DFT results

HSE12s gives the Fᵢ⁰ defect in orthorhombic Si₅C (space group Cmc2₁) (60-site supercell) an electronic DOS in a window of about ±0.4 eV centered on the Fermi energy of 0.071 states/eV per atom.

r²SCAN gives P substituting for S in Sc4NS (space group C2/m) (1 in 6) an electronic DOS in a window of about ±0.4 eV centered on the Fermi energy of 0.620 states/eV per atom.

HSE06 gives the Ag_Ir defect in D019 Ir₃W (space group P6₃/mmc) (1 in every 18 substituted) an electronic DOS in a window of about ±0.4 eV centered on the Fermi energy of 0.438 states/eV per atom.

r²SCAN gives the Pb_Ir defect in CsCl-type AlIr (1 in every 16 substituted) an electronic DOS in a window of about ±0.4 eV centered on the Fermi energy of 0.325 states/eV per atom.

GGA-PBEsol gives monoclinic ordered Cs₀.₅K₁.₅MgPb (space group Pm) an electronic DOS in a window of about ±0.4 eV centered on the Fermi energy of 0.476 states/eV per atom.

r2SCAN+SOC predicts that Sc4Ru2GaSn (space group R-3m) has an electronic DOS in a window of about ±0.4 eV centered on the Fermi energy of 0.479 states/eV per atom.

r²SCAN gives a neutral Al interstitial in Mg3Ag12Al (space group P4/mmm) (32-atom cell) (remark: doubtful) an electronic DOS in a window of about ±0.4 eV centered on the Fermi energy of 0.303 states/eV per atom.

mBEEF gives a neutral Al interstitial in Ag5Al (space group P4/mmm) (24-atom cell) an electronic DOS in a window of about ±0.4 eV centered on the Fermi energy of 0.235 states/eV per atom.

r²SCAN gives rhombohedral IrSr₆Ba₈ (space group R3̄) an electronic DOS in a window of about ±0.4 eV centered on the Fermi energy of 1.228 states/eV per atom.

r2SCAN+rVV10 gives triclinic MnBi₂Pd₃O₈ (space group P1̄) an electronic DOS in a window of about ±0.4 eV centered on the Fermi energy of 0.167 states/eV per atom, a spin polarization near EF of 13.69 % and a maximum local spin moment of 2.714 μ_B.

MGGAC predicts that rhombohedral WV₃Zr₂ (space group R3̄m) has an electronic DOS in a window of about ±0.4 eV centered on the Fermi energy of 1.403 states/eV per atom.

HSE06 gives tetragonal Zn₆AgTi (space group P4/mmm) an electronic DOS in a window of about ±0.4 eV centered on the Fermi energy of 0.282 states/eV per atom.